DFT results

Co2AuSn (Pmmm), In substituting for Au, under +1% of biaxial strain in the (100) plane ({110} on the underlying tetragonal axes), 12.5% In by r²SCAN -> N(E) within ~0.4 eV of EF 0.864 states/eV per atom, electron spin polarization in an energy window around EF -49.94 %, total magnetic moment per cell 18.97 Bohr magnetons, largest local magnetic moment (spin contribution) 1.413 Bohr magnetons
HgSb2S2Cl2 (C2/m) by PET-OMat-S (machine-learned potential) (remark: doubtful: it relaxed to a cell whose proportions differ from the given one's by over 8%) -> modulus of rigidity (Hill average) 2.95 GPa, E_VRH 7.77 GPa, highest zone-center phonon frequency of the computed cell 307.1 1/cm, νH 0.319, longitudinal acoustic velocity (polycrystalline average) 1.578 km s⁻¹, S-wave velocity of the polycrystalline material 0.814 km s⁻¹